Computed values

We ran PBEsol+U on t-HfO2 and found that its electron band mass is 0.85 m_0. When Pb3HfSn2O9 (Cmmm) is calculated with DFT-LDA (remark: doubtful), the electron band mass is 0.29 m_0. We ran r2SCAN meta-GGA on an ultrathin sheet of ScSbSeTe2 (remark: doubtful) and found that its electron band mass is 0.37 m_0. We ran r2SCAN meta-GGA on VTaO5 (Pmm2) and found that its electron band mass is 2.23 m_0. We ran LAK on Cu3TeS3Cl (R3m) (-0.8% biaxial strain in the (10-10) plane) (remark: doubtful) and found that its electron band mass is 0.41 m_0. When GeSi5N8 (Pm) (uniaxially strained by +1% along [100]) is calculated with GFN1-xTB (tight binding), the electron band mass is 0.93 m_0. When ZrSrO3 (R3m) is calculated with WC, the electron band mass is 0.60 m_0. We ran DFT-LDA on MnCd3Te4 (Pmm2) (+3% isotropic strain within the (001) plane) and found that its electron band mass is 0.10 m_0.